Cl–Si(100)(2×1) with one Si–Cl bond per dimer atom, surface Si atom (bonded to 3 Si, and to Si of the adsorbate; 1.9 Å below the adsorbate-free surface's top heavy atom) beside reacted SiCl2 (turned into Cl3Si (with Cl from the slab, on Si)), coverage 0.85 per nm²
functional: r2SCAN+rVV10
remark: other products may be lower
minimum Si–Si bond length: 2.37 Å
max. Si-Si bond distance: 2.42 Å
Si–Si(adsorbate) bond length: 2.35 Å